Computed values

## diffusion of the Cu vacancy along the coincidence interface of Al-terminated θ-CuAl2(001) with Ti(0001), matched at 3:15 surface cells, rotated by 15°, Ti strained by 0.1% and -3.6%
DFT-r2SCAN results
remark: this method missed its lab check; an idealized interface; metastable, as the host can rebuild around the defect; the host has moments that may be an artifact; not relaxed in its magnetic state; the interface was relaxed in a higher electronic state
ΔE_seg (reference: same defect in bulk CuAl2, negative = segregation favored): -0.45 eV

## a-HfO2 (6.7 F/nm²), intact adsorbed TaCl5, coverage 0.84 per nm²
r2SCAN on r2SCAN+rVV10 geometries results
remark: one small patch, and a learned potential made the glass; the surface is metastable, as it has a lower form
E_vac(with adsorbate) − E_vac(without adsorbate): -0.29 eV

## dried non-crystalline SiO2 with strained, surface-exposed Si and free OH at an areal density of 1.4 nm⁻², C atom (bonded to O and Co; one of 2 alike) of intact adsorbed CoCp(CO)2, coverage 0.69 per nm²
PBEsol ΔSCF on r2SCAN+rVV10 geometries results
remark: not checked against measurements; one small patch, and a learned potential made the glass; the surface is metastable, as it has a lower form; at best metastable, as a reacted form is lower; less sure, as electrons probably drifted into a level that the hole pulls down
core-level C 1s binding-energy shift (relative to C bonded to O and Co in gaseous CoCp(CO)2): 1.06 eV

## CH4 adsorbed on Ir(211) already carrying 8.2 CH3 adsorbates per square nanometre, 1.09 nm² cell
rev-vdW-DF2 results
total net Bader charge summed over the adsorbate atoms: 0.00 e
work-function difference between the surface with and without the adsorbate: -0.02 eV
highest-frequency harmonic mode of the adsorbate: 3058 cm^-1

## amorphous In-Ga-Zn oxide (In:Ga:Zn = 10:1:1), O atom (bonded to 2 In and 1 Zn; to 3 In and 1 Zn without the defect; 3.90 Å from the defect) at an O vacancy holding one H (charge +1; as H on metal; the missing O was bonded to 3 In and 1 Zn; nearest metals In at 2.2 Å, In at 2.3 Å, Zn at 2.7 Å, In at 2.7 Å and Zn at 3.6 Å)
DFT-r2SCAN results
remark: not checked against measurements; a learned potential made the glass; without the cell's charged background, about 0.2 eV higher per unit of positive charge; with the core hole its sign may differ
initial-state ΔBE(O 1s) vs. the O mean in the defect-free film: -0.16 eV
initial-state oxygen 1s core-electron binding energy minus that of the same atom without the defect: -0.29 eV

## Al(N(CH3)2)Cl2 adsorbed on Al/Cu-terminated θ-CuAl2(101)
r2SCAN+rVV10//rev-vdW-DF2 results
remark: the same calculation in rev-vdW-DF2 missed its lab check on binding energies
free energy of adsorption with harmonic vibrational contributions at 200 °C and 10 Pa: -1.03 eV
free energy of adsorption with harmonic vibrational contributions at 300 °C and 10 Pa: -0.75 eV
free energy of adsorption with harmonic vibrational contributions at 400 °C and 10 Pa: -0.48 eV

## SiMe3(NMe2) adsorbed on GaN(0001), with three F for every four top Ga atoms, coverage 0.95 per nm², intact
r2SCAN+rVV10 results
remark: the slab has an unscreened polarization field; a bond of the surface opens
q_ads (Bader, net): 0.37 e
vacuum level shift ΔE_vac due to adsorption: -1.50 eV

## free-standing (010) slab of nonpolar orthorhombic (Pbcn) ZrO2 with 6 cation layers, indexed on a 5.0 × 5.6 × 5.2 Å cell, with 2 H2O taken up on each face per 26 Å² cell
HSE06 on r2SCAN+rVV10 geometries results
remark: not checked against measurements; the Pbcn crystal isn't quite a minimum; it may have no barrier to the lower form; only metastable
E − E_ref (ref.: bulk monoclinic P21/c with isolated H2O at 0 K): 114.7 meV per cation

## Si(100)-2×1 surface with one NH2 and one H per dimer and all NH2 groups aligned on one side of the row, reaction N-H* + Sn(NMe2)4 → N-Sn(NMe2)3* + HNMe2 (first ligand exchange), 1.18 nm² cell
r2SCAN+rVV10 results
length of the newly formed Sn–N bond in the product: 2.02 Å

## V_C near the nitrided SiO2/4H-SiC interface on the polar faces, 3.8 Å into the 4H-SiC from interface 1, the Si face, (0001), of 4H-SiC against nitrided SiO2, at a site bonded to 4 Si
DFT-r2SCAN results
remark: one site in one model; the same calculation in HSE06 missed its lab check
(+2/+1) charge transition level above the VBM of 4H-SiC: 1.03 eV
(+1/0) charge transition level above the VBM of 4H-SiC: 1.31 eV
(0/-2) charge transition level above the VBM of 4H-SiC: 2.11 eV

## antimonselite (antimony(III) selenide), Al interstitial
DFT-HSE06 results
remark: this charge state isn't settled
r_min(Al–Se), charge state q = +3: 2.36 Å
r_min(Al–Se), charge state q = +1: 2.36 Å

## elementary step TaI5* → TaI4* + I* on Al3Ta(110) (Al termination) with C2H5 pre-adsorbed at 5.0 per nm², 1.4 nm² cell
harmonic transition-state theory on rev-vdW-DF2 results
remark: this method missed its lab check on clean surfaces' barriers; the layer rearranges into a higher form than its reference, and a lower one may exist; may be too fast, as any rise to the separated fragments isn't counted
log10(kf/s⁻¹) at 200 °C: 8.7
log10(kf/s⁻¹) at 300 °C: 9.4
log10(kf/s⁻¹) at 400 °C: 9.9

## perovskite BaZrO3 with 1 Ba vacancy and 1 O vacancy in 8 formula units, lowest arrangement found, stress-free, space group Amm2, pseudocubic axes a ≤ b ≤ c, single domain at 0 K and fixed strain
DFT (LDA) results
remark: the same calculation in r2SCAN+rVV10 missed its lab check
directionally averaged static relative permittivity εr: 36.3
static k-value in the a direction: 35.5
static dielectric constant along b: 35.5
c-axis static dielectric constant: 37.8

## reaction Co(acac)2* → Co(acac)* + acac* on Si-terminated CoSi2(111) precovered with 5.4 Cl per nm², 1.49 nm² cell, acac: acetylacetonate
harmonic transition-state theory on RPBE//rev-vdW-DF2 results
remark: a lower path may have been missed; DFT didn't follow the whole path; may be too fast, as any rise to the separated fragments isn't counted
log10(kf/s⁻¹) at 200 °C: 12.0
log10(kf/s⁻¹) at 300 °C: 12.3
log10(kf/s⁻¹) at 400 °C: 12.5
log10 of the reactive sticking probability at 300 °C, assuming no blocking by the layer: -7.7

## amorphous Ga-Zn-O with Ga:Zn = 1:1, O atom (bonded to 1 Ga and 3 Zn at 1.84 to 2.10 Å), defect-free, quenched sample 6
LAK on r2SCAN geometries results
remark: such values missed their lab check; a learned potential made the glass
¹⁷O quadrupole coupling C_Q (eQV_zz/h): -1.34 MHz

## amorphous Ga-Zn-O with Ga:Zn = 5:1, Ga atom (neighbours O at 1.83, 1.84, 1.85 and 1.88 Å; nearest metal Ga at 2.96 Å; 2.44 Å from the defect) at interstitial H (charge +1; as a hydroxyl; nearest metals Ga at 2.4 Å, Ga at 2.4 Å, Ga at 2.8 Å, Zn at 2.9 Å and Ga at 3.0 Å)
DFT-r2SCAN results
remark: not checked against measurements; a learned potential made the glass; without the cell's charged background, about 0.2 eV higher per unit of positive charge; with the core hole its sign may differ
initial-state ΔBE(Ga 1s) vs. the Ga mean in the defect-free film: 0.46 eV
initial-state gallium 1s core-electron binding energy minus that of the same atom without the defect: 0.76 eV

## gaseous InBr3(SMe2), name: tribromo(dimethyl sulfide)indium
CCSD(T)//ωB97X-D3(BJ) results
remark: not checked against measurements; DFT may falsely share the charge between the ion's pieces
adiabatic ionisation energy (cation relaxes to weakly associated fragments): 9.16 eV

## RuAl (Pm-3m), Rh on Ru's site
RPBE on r2SCAN geometries results
remark: not checked against measurements
defect formation energy of dissolved Rh, chemical potentials fixed by bulk Rh and bulk Ru: -1.00 eV

## the gas-phase addition Mo((CH3)3CN)2Cl2 + BH3 → MoH(BH2NC(CH3)3)((CH3)3CN)Cl2
ωB97X-D3(BJ) results
net charge on the Mo atom in reactant 1 by Hirshfeld partitioning: 0.70 e
internuclear distance of the reacting B–H bond in the second reactant: 1.20 Å
second-reactant Mayer bond order for the B–H bond that undergoes reaction: 0.98
Hirshfeld atomic charge q(B) in the second reactant: 0.18 e

## clean Ge(100)-p(2×2) buckled-dimer surface after addition of 6.3 O atoms per nm², recoil ejection of GeO from the surface, kick along the outward normal to the group GeO as a whole with ligands that it shared with its neighbours, which has 1 Ge-O and 1 O-Ge bonds to the surface and whose Ge is outermost, 1.28 nm² cell at 0 K
DFT-r2SCAN results
remark: this method missed its lab check on differences between elements' cohesive energies
energy cost of removing a neutral GeO group with both fragment and surface held rigid: 5.75 eV

## Au_Si–H complex near the Si(001)/SiO2 interface, 3.6 Å into the Si from interface 1
DFT-HSE06 results
remark: one site in one model
net magnetic moment (spin only) in charge state -1: 1 Bohr magnetons
Hirshfeld spin population of the most spin-polarized atom, Au, charge state -1: 0.20 Bohr magnetons

## Ni(iPr-amd)2* → Ni(CH3CH(CH3)NC(CH3)NC(CH3)CH3)(iPr-amd)* + H* on Al/Ni-terminated NiAl(110) precovered with 3.0 C2H5 per nm², 1.64 nm² cell, iPr-amd: N,N'-diisopropylacetamidinate
r2SCAN+rVV10//rev-vdW-DF2 results
remark: the same calculation in rev-vdW-DF2 missed its lab check on clean surfaces' barriers; the clean surface was searched harder than the layer; it binds differently on the clean surface
transition-state destabilization relative to the clean surface, both energies referenced to the gas (positive = less stable): 0.88 eV

## Pb diffusion within the Σ5 symmetric tilt grain boundary with (310) boundary plane and [001] tilt axis in fcc Rh
RPBE results
remark: the same calculation in r2SCAN missed its lab check
Q ∥ [001] (incl. any defect formation): 1.99 eV
Q ∥ [1-30] (incl. any defect formation): 2.17 eV

## entrance-channel complex of the gas-phase TiH2Cl2 + AlH3 → TiH3Cl + AlH2Cl exchange reaction, singlet
PW6B95-D3(BJ)//ωB97X-D3(BJ) results
remark: not checked against measurements
H(298 K) − ΣH(free reactants, 298 K): -159.8 kJ/mol

## hydroxylated (0001) surface of hexagonal La2O3 with 10.0 OH groups per nm², N atom (in C6H18N3Zr; bonded to 2 C and Zr; accepting an H bond from O; one of 3 alike) of the adsorbed product of the step O-H* + Zr(NMe2)4 → O-Zr(NMe2)3* + HNMe2, coverage 0.83 per nm²
r2SCAN ΔSCF on r2SCAN+rVV10 geometries results
remark: not checked against measurements; one of several forms of this termination; the surface is metastable, as it has a lower form; the product may have lower forms; a little less sure, as it converged slowly
N 1s CLS (reference: N coordinated to 2 C and 1 Zr in a free Zr(NMe2)4 molecule): -1.91 eV
final-state (screening) part of the N 1s shift relative to N bonded to 2 C and Zr in gaseous Zr(NMe2)4: -0.84 eV

## rutile germanium oxide, Au interstitial, in the growth that favours it most, with chemical potentials relative to the elements of 0 eV for Au
r2SCAN with HSE06 band edges + a hydrogenic model with r2SCAN's band mass results
remark: a lower state may be missing; not converged with the cell's size; not checked against measurements
formation energy in the 0 charge state with the Fermi level at the valence band maximum: 9.97 eV

## am-Al2O3 with a surface OH concentration of 7.2 per nm², O atom (bonded to C and Si) of intact adsorbed SiPh(OMe)3, coverage 0.45 per nm²
r2SCAN ΔSCF on r2SCAN+rVV10 geometries results
remark: not checked against measurements; one small patch, and a learned potential made the glass; the surface is metastable, as it has a lower form
core-level O 1s binding-energy shift (relative to O bonded to C and Si in gaseous SiPh(OMe)3): 0.16 eV
initial-state part of the O 1s shift (relative to O bonded to C and Si in gaseous SiPh(OMe)3): 0.84 eV
final-state (screening) part of the O 1s shift (relative to O bonded to C and Si in gaseous SiPh(OMe)3): -0.68 eV

## dititanium nitride (P42/mnm), B interstitial, another low site, B takes a site of N and pushes that atom out, B next to 6 Ti and 1 N, host N displaced off the lattice sites, 0.18 Å from the nearest ideal N site
DFT-r2SCAN results
Bader charge on B: -2.15 e
Bader atomic volume of boron: 15.3 Å3

## gaseous SiF(OMe), name: fluoro(methoxo)silicon
binary-encounter-Bethe (BEB) theory on G0W0 levels//ωB97X-D3(BJ) results
remark: not checked against measurements
total ionization cross section at an incident electron energy of 100 eV: 8.57 Å²
total ionization cross section at an incident electron energy of 200 eV: 7.11 Å²
total ionization cross section at an incident electron energy of 500 eV: 4.33 Å²
total ionization cross section at an incident electron energy of 1000 eV: 2.67 Å²

## Cu interface diffusion at the Ru(0001) ∥ TiN(111) CSL interface (N termination), matched at 16:13 surface cells, rotated by 13.9°, TiN strained by 0.3% and 0.3%
RPBE results
remark: the same calculation in r2SCAN missed its lab check; an idealized interface; not relaxed in its magnetic state
Q ∥ [2-1-10] (incl. any defect formation): 2.84 eV
Q ∥ [01-10] (incl. any defect formation): 2.84 eV
activation energy difference relative to bulk diffusion, along the easiest direction: -1.59 eV
segregation-corrected activation energy difference, Qgb + E_seg − Q_bulk (easiest direction): -2.34 eV

## Al3 As4 In1 (P-43m), substitutional Sn on the Al site, an ordered alloy
DFT-r2SCAN results
Q_Bader(Sn), q = +1: 0.88 e

## β-Si3N4(0001) with 6.0 NH2 and 6.0 NH per nm², band of the Si-N stretch of NH2 bonded to Hf and Si (one mode per cell) at the reacting site after the step N-H* + Hf(NEtMe)4 → N-Hf(NEtMe)3* + HNEtMe, 1.5 nm² cell
r2SCAN+rVV10 results
remark: the product may have lower forms
average interatomic distance in the bonds that stretch: 1.757 Å
longitudinal Cartesian force constant between the bonded atoms: 17.1 eV/Å²
proportion of the band due to the named motion: 78 %